Simulation summary

Formula  System  Method  Remark  Zr 3d5/2 relative binding energy (substrate line set to zero) [eV]
hydroxylated monoclinic ZrO2(-111), with 4.5 bridging OH per nm²  surface Zr atom (bonded to 6 O, and to Cl of the adsorbate; 1.5 Å below the adsorbate-free surface's top heavy atom; one of 2 alike) beside intact adsorbed HfCp2Cl2, coverage 0.75 per nm²  HSE06 ΔSCF on r2SCAN+rVV10 geometries  its lab check passed, but had no case like this; partly dissociated, with a bond stretched by over 18%; at best metastable, as a reacted form is lower; a bond of the surface opens; less sure for a transition metal in a compound  0.10